{"compound": "amorphous In-Zn oxide (In:Zn = 5:1)", "system": "O atom (neighbours Zn at 1.86 Å (which has 4 O), In at 2.03 Å (5 O), In at 2.12 Å (5 O); 2.11 Å from the defect) at an O vacancy (charge +2; the missing O was bonded to 3 In; nearest metals In at 2.1 Å, In at 2.1 Å, In at 2.7 Å, Zn at 3.0 Å and In at 3.8 Å), 1 eV broadening, energy scale calibrated to ZnO's measured peak", "method": "r²SCAN with a full core hole", "remark": "such values missed their lab check; a learned potential made the glass", "O K-edge absorption onset at a cross section of 0.25 Mb [eV]": 531.68, "center of mass of the O K-edge XAS spectrum between 528 and 548 eV [eV]": 538.54, "position of the 1st of 2 absorption peaks at the O K edge [eV]": 534.3, "O K-edge photoabsorption peak location (no. 2 of 2) [eV]": 538.1}
{"compound": "H elimination from Mo((CH3)3CN)2(N(CH3)2)2* to Mo((CH3)3CN)2(CH3NCH2)(N(CH3)2)* + H* on the Mo(321) slab precovered by 5.4 CH3 species per nm²", "system": "surface cell area 1.67 nm²", "method": "harmonic transition-state theory on r²SCAN+rVV10//rev-vdW-DF2", "remark": "the same calculation in rev-vdW-DF2 missed its lab check on clean surfaces' barriers; the barrier may be far too high, as the path may not begin at the reactant's lowest pose; the layer rearranges into a higher form than its reference, and a lower one may exist; the search may have missed a lower arrangement of the layer; may be too fast, as any rise to the separated fragments isn't counted", "log10 of the probability of reaction per impinging gas molecule at 300 °C, provided the layer does not block it": -1.4}
{"compound": "inward O diffusion at the C54 TiSi2(131) surface with Si/Ti termination", "system": "axes a < b < c, the most weakly bound atom of an adsorbed layer of 9.5 O atoms/nm² (7 per cell), with the others left on the surface, from its most stable site up to 2.15 Å deep to that 2.15 to 4.3 Å deep", "method": "r²SCAN+rVV10 on rescaled rev-vdW-DF2 geometries", "remark": "not checked against measurements; a lower route may have been missed; not the effective barrier, as the route passes a lower minimum that would trap the atom", "saddle-point energy relative to the initial site, ZPE not included [eV]": 2.48}
{"compound": "Si(100)-(2×1), with one H on each dimer atom", "system": "reaction Si-H* + Zr(NEtMe)4 → Si-NEtMe* + ZrH(NEtMe)3 (ligand's swap with surface hydrogen), 1.18 nm² cell", "method": "r²SCAN+rVV10", "remark": "not checked against measurements; the saddle covers only part of the step", "overall energy barrier including desorption (largest rise from any state to a subsequent one) [eV]": 1.30}